Formula; Symmetry; System; Functional; Remark; Result
CuKH3; I4/mcm; -; DFT (PBE); doubtful; lowest ω_opt(Γ) (< 0 if imaginary) -348.3 cm-1
SnSi3C2Ge2; Cm; +0.5% (010) biaxial strain; DFT (PBE); -; "lattice parameter a 16.39 Å; length of lattice vector b 3.052 Å; lattice constant c 5.330 Å; crystal density 4.666 g/cc; average nearest-neighbour interatomic distance 2.093 Å; shortest center-to-vertex distance in the Ge coordination polyhedron 2.506 Å"
WS3; Pm-3m; -; PW91; doubtful: it includes the strain energy of another functional's geometry; E − E(P6/mmm) 40.36 meV/atom
Sn2In3Ag3; Pmm2; -; DFT (r2SCAN); -; electronic density of states near the Fermi level (within about 0.2 eV) 0.348 states/eV per atom
AlWN2; P63/mmc; -; SevenNet-l3i5 (machine-learned potential); -; mean atomic volume 9.9 Å^3/atom
GaAlN2; P3m1; in the unit cell of AlInN2; GW (G₀W₀@PBE); -; calculated VBM–CBM gap 2.55 eV
TaSe2; -; nanosheet, in the unit cell of TaS2; PET-OMat-S (machine-learned potential); -; lowest ω_opt(Γ) (< 0 if imaginary) 139.9 cm-1
Cu3GeO4; Cm; -; rVV10; -; mean bond length between the Cu site and its 4 nearest neighbours 2.056 Å
Sn2Au2CuMn3; Amm2; -1% [100] uniaxial strain; vdW-DF-C09; -; mean atomic volume 16.0 Å^3/atom
Pr2YFe13C2; P6/mmm; -; DFT (PBE); -; formation energy from the elements -0.03 eV/atom
E-phase NiTiSi; -; -; DFT (PBE); -; largest Si–ligand distance in the first coordination shell 2.639 Å
PbBr2; -; sheet; DFT (r2SCAN); -; calculated VBM–CBM gap 3.15 eV
AlIn3O6; R3; +0.8% (0001) biaxial strain; DFT (LDA); -; mean atomic volume 11.4 Å^3/atom
AlNi4Y; P-6m2; +2% (10-10) biaxial strain; DFT (LDA); -; electronic density of states near the Fermi level (within about 0.2 eV) 0.735 states/eV per atom
Ge2SSe; -; nanosheet, in-plane εxx = εyy = +2.4%; DFT (PBE); -; "mh* (harmonic average over directions) 0.506 m₀; energy relative to the unstrained structure 6.475 meV/atom; mean in-plane 2D stress (positive = tensile) 0.977 N/m"
TaTi2NbC4; Pmmm; at 16 gigapascals; DFT (PBE); -; electronic density of states near the Fermi level (within about 0.2 eV) 0.386 states/eV per atom